formula	space group	case	functional	median free path (heat carriers) [nm]	median speed (heat carriers) [km/s]	median lifetime (heat carriers) [ps]
Ag2As2BaSr	P-3m1, trigonal	at 300 K	r2SCAN+rVV10	22	2.0	12
BiZnO3	R3	at 300 K	r2SCAN meta-GGA	23	2.4	7.4
O6TaVZr	P42nm, tetragonal	at 300 K	r2SCAN+U	35	3.3	9.1
BaAl2GeS6	P1	at 300 K	r2SCAN meta-GGA	11	1.9	5.2
AgBiO6Sr2	P21/c, monoclinic	at 600 K	r2SCAN meta-GGA	16	2.3	5.9
Li2SiO3 (lithium metasilicate)	Cmc21, orthorhombic	at 300 K	r2SCAN meta-GGA	46	4.3	9.6
CrLiS4Sn	Imma, orthorhombic	at 300 K	r2SCAN meta-GGA	120	2.8	39
BaSr5Te6	C2/m	at 600 K	r2SCAN+rVV10	15	1.7	7.8
C15 Co2Ti	-	at 600 K	r2SCAN meta-GGA	5.5	2.4	2.6
GaTaO4	Pna21	at 300 K	r2SCAN meta-GGA	32	2.7	10
BaGa4O12Sb2	I4/m, tetragonal	at 600 K	r2SCAN meta-GGA	18	3.1	7.7
Na2Mg2P3O9N	P213	at 300 K	r2SCAN meta-GGA	31	3.7	8.3
ordered ZnSe0.2S0.8	I-4m2, tetragonal	at 600 K	r2SCAN meta-GGA	98	2.7	33
Cr5GaSe8	F-43m, cubic	at 600 K	r2SCAN meta-GGA	45	2.3	16
GeMnO6Te	P312, trigonal	at 600 K	r2SCAN+U	17	3.3	4.9
CrSnRuO6	P42nm	at 300 K	r2SCAN+U	110	3.9	24